Simulation summary

According to RPBE//r²SCAN+rVV10, Ag(100) + 18.1 F/nm² (adsorbed on the bare surface) (1.33 nm² slab cell) (remark: a rebuilt layer, which a real surface needn't reach; r2SCAN+rVV10 missed its lab check on level shifts) has a work function Φ of 5.94 eV and a work function change upon surface modification of 1.89 eV.